First-principles data

According to HSE, the Ru_Mo defect (site 2 of 2) in beta′-MoO3 (space group P21/c, no. 14) (1 of 8 replaced) (remark: doubtful) has a substitutional energy of 5.87 eV.

According to r2SCAN+D4, the Sb_Se defect (next to 2 Cd and 2 Zn) in CdSe4Zn3 (space group Amm2, no. 38) (1 of 16 replaced) (remark: doubtful: it includes the strain energy of another functional's geometry) has a substitutional energy of 2.71 eV.

According to r2SCAN+D4, the Bi_Zn defect in B3KO6Zn (space group P-1, no. 2) (1 of 4 replaced) has a substitutional energy of 2.81 eV.

At the PET-OMAD-S (machine-learned potential) level, Hf substituting for Sc (8-fold site) in Sc4Pt2PdAg (space group R-3m) (1 in 16) shows a substitutional energy of 0.50 eV.

At the GGA-PBEsol level, the Ge_As defect (next to 2 B) in As3BGaIn (space group Imm2, no. 44) (1 of 15 replaced) shows a substitutional energy of 0.41 eV.

According to PET-OMAD-S (machine-learned potential), the Zr_Sr defect in AgPdSi2Sr (space group I-4m2, no. 119) (1 of 5 replaced) has a substitutional energy of 0.18 eV.

At the r2SCAN+SOC level, the Li_Au defect in AuGaPt6 (space group P4/mmm, no. 123) (1 of 4 replaced) (remark: doubtful: it includes the strain energy of another functional's geometry) shows a substitutional energy of -1.72 eV.

At the r²SCAN level, the Au_Pd defect in Al3Pd2Sc3Si (space group P31m, no. 157) (1 of 12 replaced) shows a substitutional energy of 0.32 eV.

According to r2SCAN+SOC, the Y_Sb defect (6-fold site) in Sb4Te3 (space group R-3m, no. 166) (1 of 16 replaced) has a substitutional energy of -3.66 eV.

At the r2SCAN+rVV10 level, Hf substituting for Ti in ScTiNi (space group P-62m) (1 in 9) (remark: doubtful: it includes the strain energy of another functional's geometry) shows a substitutional energy of 0.09 eV.

At the HSE level, C substituting for As in Al4N2PAs (space group P3m1) (1 in 4) (remark: doubtful: it includes the strain energy of another functional's geometry) shows a substitutional energy of -0.22 eV.

According to GGA-PBEsol, the Zn_Ga defect (site 2 of 2) in Ga3In4Sb7 (space group I-4m2, no. 119) (1 of 6 replaced) has a substitutional energy of 0.40 eV.

At the SevenNet-l3i5 (machine-learned potential) level, F substituting for O (site 2 of 3) in HgZn3O4 (space group Pmn21) (1 in 16) shows a substitutional energy of -1.16 eV.

At the SevenNet-0 (machine-learned potential) level, As substituting for Pt in L12 PtNi3 (space group Pm-3m) (1 in 8) shows a substitutional energy of -0.82 eV.

At the HSE level, the Cl_Se defect in Pb4S3Se (space group Pmmm, no. 47) (1 of 4 replaced) (remark: doubtful: it includes the strain energy of another functional's geometry) shows a substitutional energy of 0.09 eV.

According to PET-OMat-S (machine-learned potential), Mg substituting for Ga in Mo2GaC MAX phase (space group P63/mmc) (1 in 8) has a substitutional energy of 0.66 eV.